Relaxed structures from a DFT study of the reaction Ge2H6(g) → Ge2H5* + H* (dissociative adsorption) at facing atoms of two dimer rows (bare Si and bare Si) on clean Si(001)-2×1

They can include metastable forms, forms that only their symmetry keeps from distorting, and reference structures, such as a clean host or a free molecule. Many lattices were held, and may come from another functional. Learned potentials proposed many of the starting structures, and made any amorphous part.

A slab (2 Ge, 38 H and 112 Si atoms), relaxed in r2SCAN+rVV10 with the first 64 atoms held:
152
Lattice="15.3748 0 0 0 15.3748 0 0 0 27.5" pbc="T T F"
H 1.922 0.789 6
H 5.766 0.789 6
H 9.609 0.789 6
H 13.453 0.789 6
H 1.922 3.055 6
H 5.766 3.055 6
H 9.609 3.055 6
H 13.453 3.055 6
H 1.922 4.633 6
H 5.766 4.633 6
H 9.609 4.633 6
H 13.453 4.633 6
H 1.922 6.899 6
H 5.766 6.899 6
H 9.609 6.899 6
H 13.453 6.899 6
H 1.922 8.476 6
H 5.766 8.476 6
H 9.609 8.476 6
H 13.453 8.476 6
H 1.922 10.742 6
H 5.766 10.742 6
H 9.609 10.742 6
H 13.453 10.742 6
H 1.922 12.32 6
H 5.766 12.32 6
H 9.609 12.32 6
H 13.453 12.32 6
H 1.922 14.586 6
H 5.766 14.586 6
H 9.609 14.586 6
H 13.453 14.586 6
Si 1.922 1.922 6.968
Si 5.766 1.922 6.968
Si 9.609 1.922 6.968
Si 13.453 1.922 6.968
Si 1.922 5.766 6.968
Si 5.766 5.766 6.968
Si 9.609 5.766 6.968
Si 13.453 5.766 6.968
Si 1.922 9.609 6.968
Si 5.766 9.609 6.968
Si 9.609 9.609 6.968
Si 13.453 9.609 6.968
Si 1.922 13.453 6.968
Si 5.766 13.453 6.968
Si 9.609 13.453 6.968
Si 13.453 13.453 6.968
Si 0 1.922 8.327
Si 3.844 1.922 8.327
Si 7.687 1.922 8.327
Si 11.531 1.922 8.327
Si 0 5.766 8.327
Si 3.844 5.766 8.327
Si 7.687 5.766 8.327
Si 11.531 5.766 8.327
Si 0 9.609 8.327
Si 3.844 9.609 8.327
Si 7.687 9.609 8.327
Si 11.531 9.609 8.327
Si 0 13.453 8.327
Si 3.844 13.453 8.327
Si 7.687 13.453 8.327
Si 11.531 13.453 8.327
Si 3.879 0 9.692
Si 7.65 0 9.691
Si 11.571 0 9.672
Si 15.328 0.001 9.672
Si 3.891 3.844 9.672
Si 7.649 3.844 9.674
Si 11.573 3.841 9.688
Si 15.341 3.844 9.694
Si 3.879 7.687 9.692
Si 7.653 7.688 9.691
Si 11.575 7.688 9.67
Si 15.328 7.687 9.673
Si 3.888 11.531 9.673
Si 7.647 11.53 9.675
Si 11.562 11.531 9.695
Si 15.332 11.532 9.691
Si 1.902 0.004 10.937
Si 1.944 3.848 10.938
Si 9.603 3.837 10.934
Si 1.903 7.688 10.936
Si 9.628 7.686 10.935
Si 1.934 11.534 10.932
Si 9.622 15.37 10.939
Si 9.591 11.521 10.95
Si 13.449 0.001 11.121
Si 5.769 3.844 11.122
Si 13.45 7.687 11.122
Si 5.767 11.53 11.123
Si 5.765 0.001 11.154
Si 13.455 3.846 11.155
Si 5.765 7.688 11.152
Si 13.447 11.529 11.156
Si 9.623 5.758 12.244
Si 1.924 1.926 12.263
Si 9.611 1.917 12.263
Si 1.924 5.77 12.268
Si 1.909 9.614 12.256
Si 9.603 9.598 12.274
Si 9.605 13.45 12.266
Si 1.916 13.454 12.259
Si 5.768 1.936 12.545
Si 13.451 1.909 12.545
Si 5.773 5.754 12.542
Si 13.447 5.781 12.547
Si 5.767 9.62 12.545
Si 13.436 9.593 12.546
Si 5.765 13.44 12.543
Si 13.442 13.468 12.543
Si 7.825 5.662 13.747
Si 0.106 1.817 13.794
Si 11.425 1.808 13.797
Si 3.742 2.041 13.798
Si 7.794 2.031 13.796
Si 3.746 5.662 13.798
Si 0.103 5.882 13.798
Si 11.42 5.892 13.799
Si 0.093 9.495 13.79
Si 11.415 9.475 13.811
Si 3.729 9.727 13.778
Si 7.798 9.689 13.794
Si 7.787 13.337 13.801
Si 3.735 13.35 13.787
Si 0.095 13.572 13.79
Si 11.418 13.559 13.8
Si 2.863 0.008 14.524
Si 0.979 3.851 14.531
Si 10.557 3.851 14.511
Si 2.867 7.696 14.533
Si 0.956 11.534 14.516
Si 10.55 11.516 14.52
Si 8.663 15.371 14.532
Si 8.59 7.666 14.703
Si 0.639 0.004 15.249
Si 8.334 3.859 15.22
Si 3.183 11.536 15.231
Si 8.326 11.514 15.235
Si 3.208 3.852 15.256
Si 0.636 7.693 15.257
Si 10.919 7.677 15.313
Si 10.886 15.373 15.254
H 6.056 5.993 16.323
H 7.927 7.641 16.335
H 5.68 10.014 16.282
Ge 6.647 7.105 17.181
H 3.812 8.632 17.222
Ge 5.267 9.068 17.398
H 7.324 6.533 18.422
H 5.483 9.702 18.764

A slab (2 Ge, 41 H and 112 Si atoms, net moment 1 μB), relaxed in r2SCAN+rVV10 with the first 64 atoms held:
155
Lattice="15.3748 0 0 0 15.3748 0 0 0 27.5" pbc="T T F"
H 1.922 0.789 6
H 5.766 0.789 6
H 9.609 0.789 6
H 13.453 0.789 6
H 1.922 3.055 6
H 5.766 3.055 6
H 9.609 3.055 6
H 13.453 3.055 6
H 1.922 4.633 6
H 5.766 4.633 6
H 9.609 4.633 6
H 13.453 4.633 6
H 1.922 6.899 6
H 5.766 6.899 6
H 9.609 6.899 6
H 13.453 6.899 6
H 1.922 8.476 6
H 5.766 8.476 6
H 9.609 8.476 6
H 13.453 8.476 6
H 1.922 10.742 6
H 5.766 10.742 6
H 9.609 10.742 6
H 13.453 10.742 6
H 1.922 12.32 6
H 5.766 12.32 6
H 9.609 12.32 6
H 13.453 12.32 6
H 1.922 14.586 6
H 5.766 14.586 6
H 9.609 14.586 6
H 13.453 14.586 6
Si 1.922 1.922 6.968
Si 5.766 1.922 6.968
Si 9.609 1.922 6.968
Si 13.453 1.922 6.968
Si 1.922 5.766 6.968
Si 5.766 5.766 6.968
Si 9.609 5.766 6.968
Si 13.453 5.766 6.968
Si 1.922 9.609 6.968
Si 5.766 9.609 6.968
Si 9.609 9.609 6.968
Si 13.453 9.609 6.968
Si 1.922 13.453 6.968
Si 5.766 13.453 6.968
Si 9.609 13.453 6.968
Si 13.453 13.453 6.968
Si 0 1.922 8.327
Si 3.844 1.922 8.327
Si 7.687 1.922 8.327
Si 11.531 1.922 8.327
Si 0 5.766 8.327
Si 3.844 5.766 8.327
Si 7.687 5.766 8.327
Si 11.531 5.766 8.327
Si 0 9.609 8.327
Si 3.844 9.609 8.327
Si 7.687 9.609 8.327
Si 11.531 9.609 8.327
Si 0 13.453 8.327
Si 3.844 13.453 8.327
Si 7.687 13.453 8.327
Si 11.531 13.453 8.327
Si 3.861 -0.001 9.69
Si 7.639 0.003 9.694
Si 11.541 0.003 9.696
Si 3.891 3.842 9.678
Si 7.661 3.843 9.676
Si 11.582 3.839 9.678
Si 15.357 3.841 9.682
Si 3.872 7.689 9.67
Si 7.639 7.686 9.676
Si 11.566 7.688 9.668
Si 15.328 7.689 9.668
Si 3.896 11.531 9.687
Si 7.67 11.531 9.692
Si 11.567 11.531 9.696
Si 15.348 11.533 9.69
Si 15.314 15.373 9.679
Si 9.624 3.828 10.934
Si 1.908 7.691 10.92
Si 9.606 7.692 10.919
Si 1.889 15.372 10.944
Si 9.584 0.001 10.983
Si 1.942 3.846 10.95
Si 1.94 11.53 10.952
Si 9.617 11.536 10.985
Si 5.779 3.829 11.121
Si 13.473 3.828 11.125
Si 5.748 7.697 11.121
Si 13.448 7.697 11.115
Si 5.788 11.54 11.139
Si 13.463 11.544 11.143
Si 5.744 15.366 11.143
Si 13.433 15.364 11.137
Si 1.961 5.781 12.246
Si 9.655 5.763 12.206
Si 1.925 1.92 12.272
Si 9.615 1.942 12.295
Si 1.951 9.598 12.251
Si 9.628 9.585 12.267
Si 1.921 13.454 12.281
Si 9.622 13.455 12.321
Si 5.771 1.917 12.542
Si 13.466 1.911 12.539
Si 5.729 5.762 12.497
Si 13.47 5.765 12.496
Si 5.745 9.613 12.536
Si 13.433 9.611 12.529
Si 5.785 13.451 12.564
Si 13.438 13.458 12.57
Si 7.799 5.796 13.642
Si 0.119 5.801 13.74
Si 11.446 5.772 13.73
Si 0.103 9.573 13.741
Si 0.11 1.797 13.812
Si 7.79 1.774 13.806
Si 11.44 1.888 13.776
Si 3.747 2.012 13.793
Si 3.727 5.713 13.787
Si 7.783 9.584 13.762
Si 3.72 9.665 13.789
Si 11.408 9.662 13.789
Si 3.75 13.352 13.802
Si 11.415 13.415 13.832
Si 0.099 13.571 13.813
Si 7.798 13.591 13.845
Si 1.039 3.806 14.524
Si 1.029 11.565 14.527
Si 2.862 15.369 14.549
Si 8.712 11.577 14.551
Si 8.476 3.828 14.687
Si 10.861 3.847 14.94
Si 8.463 7.647 14.934
Si 10.687 15.365 14.915
Si 0.786 7.689 14.987
Si 3.185 7.688 14.961
Si 10.864 7.688 14.957
Si 3.257 3.856 15.213
Si 3.242 11.513 15.22
Si 10.929 11.519 15.178
Si 8.314 0.017 15.316
Si 0.634 15.371 15.275
H 7.842 3.984 16.28
H 11.245 3.889 16.382
H 11.346 7.639 16.371
H 0.22 7.68 16.366
H 3.673 7.685 16.373
Ge 7.56 7.24 17.094
H 6.058 7.512 17.185
Ge 7.792 4.893 17.663
H 8.27 7.963 18.242
H 6.601 4.205 18.326
H 9.101 4.466 18.32

A slab (2 Ge, 38 H and 112 Si atoms), relaxed in r2SCAN+rVV10 with the first 64 atoms held:
152
Lattice="15.3748 0 0 0 15.3748 0 0 0 27.5" pbc="T T F"
H 1.922 0.789 6
H 5.766 0.789 6
H 9.609 0.789 6
H 13.453 0.789 6
H 1.922 3.055 6
H 5.766 3.055 6
H 9.609 3.055 6
H 13.453 3.055 6
H 1.922 4.633 6
H 5.766 4.633 6
H 9.609 4.633 6
H 13.453 4.633 6
H 1.922 6.899 6
H 5.766 6.899 6
H 9.609 6.899 6
H 13.453 6.899 6
H 1.922 8.476 6
H 5.766 8.476 6
H 9.609 8.476 6
H 13.453 8.476 6
H 1.922 10.742 6
H 5.766 10.742 6
H 9.609 10.742 6
H 13.453 10.742 6
H 1.922 12.32 6
H 5.766 12.32 6
H 9.609 12.32 6
H 13.453 12.32 6
H 1.922 14.586 6
H 5.766 14.586 6
H 9.609 14.586 6
H 13.453 14.586 6
Si 1.922 1.922 6.968
Si 5.766 1.922 6.968
Si 9.609 1.922 6.968
Si 13.453 1.922 6.968
Si 1.922 5.766 6.968
Si 5.766 5.766 6.968
Si 9.609 5.766 6.968
Si 13.453 5.766 6.968
Si 1.922 9.609 6.968
Si 5.766 9.609 6.968
Si 9.609 9.609 6.968
Si 13.453 9.609 6.968
Si 1.922 13.453 6.968
Si 5.766 13.453 6.968
Si 9.609 13.453 6.968
Si 13.453 13.453 6.968
Si 0 1.922 8.327
Si 3.844 1.922 8.327
Si 7.687 1.922 8.327
Si 11.531 1.922 8.327
Si 0 5.766 8.327
Si 3.844 5.766 8.327
Si 7.687 5.766 8.327
Si 11.531 5.766 8.327
Si 0 9.609 8.327
Si 3.844 9.609 8.327
Si 7.687 9.609 8.327
Si 11.531 9.609 8.327
Si 0 13.453 8.327
Si 3.844 13.453 8.327
Si 7.687 13.453 8.327
Si 11.531 13.453 8.327
Si 3.863 0.001 9.688
Si 7.629 0.003 9.686
Si 11.541 0.002 9.692
Si 15.309 0.001 9.681
Si 3.897 3.842 9.678
Si 7.671 3.839 9.68
Si 11.589 3.839 9.676
Si 15.361 3.842 9.683
Si 3.867 7.689 9.681
Si 7.639 7.687 9.681
Si 11.561 7.691 9.674
Si 15.32 7.688 9.677
Si 3.896 11.531 9.683
Si 7.666 11.53 9.684
Si 11.574 11.53 9.687
Si 15.355 11.532 9.685
Si 1.889 0.001 10.936
Si 9.637 3.826 10.936
Si 1.9 7.687 10.935
Si 9.603 7.686 10.931
Si 9.575 0.007 10.96
Si 1.948 3.849 10.951
Si 1.943 11.526 10.951
Si 9.619 11.521 10.961
Si 5.744 0.004 11.146
Si 13.424 0.006 11.142
Si 5.785 3.833 11.122
Si 13.479 3.835 11.125
Si 5.749 7.689 11.131
Si 13.436 7.688 11.129
Si 5.787 11.537 11.134
Si 13.471 11.541 11.13
Si 9.671 5.76 12.22
Si 1.923 1.919 12.267
Si 9.611 1.926 12.296
Si 1.961 5.777 12.266
Si 1.955 9.598 12.265
Si 9.632 9.587 12.278
Si 1.92 13.457 12.267
Si 9.605 13.451 12.272
Si 5.748 5.753 12.514
Si 13.433 5.756 12.517
Si 5.746 9.616 12.537
Si 13.43 9.618 12.525
Si 5.77 13.454 12.549
Si 13.452 13.458 12.544
Si 5.776 1.928 12.555
Si 13.447 1.928 12.552
Si 0.09 5.795 13.748
Si 7.823 5.772 13.656
Si 0.106 1.81 13.803
Si 7.805 1.841 13.817
Si 3.744 2.025 13.796
Si 11.433 2.067 13.829
Si 3.738 5.708 13.795
Si 11.425 5.67 13.777
Si 0.087 9.578 13.751
Si 7.779 9.574 13.773
Si 3.727 9.67 13.797
Si 11.42 9.685 13.799
Si 3.74 13.355 13.797
Si 11.423 13.379 13.789
Si 0.103 13.572 13.804
Si 7.791 13.577 13.814
Si 2.854 0.003 14.535
Si 10.548 0.039 14.526
Si 1.033 3.815 14.533
Si 1.025 11.564 14.529
Si 8.713 11.57 14.539
Si 8.642 3.851 14.719
Si 8.489 7.638 14.928
Si 0.802 7.686 14.93
Si 10.875 7.669 14.869
Si 3.199 7.687 14.964
Si 3.252 3.859 15.225
Si 3.24 11.52 15.223
Si 10.927 11.54 15.213
Si 0.629 0.003 15.26
Si 8.327 0.019 15.251
Si 10.967 3.886 15.301
H 7.779 3.972 16.229
H 3.67 7.688 16.38
Ge 7.571 7.232 17.082
H 6.078 7.566 17.161
Ge 7.687 4.863 17.601
H 6.414 4.236 18.171
H 8.292 7.912 18.248
H 8.924 4.374 18.344
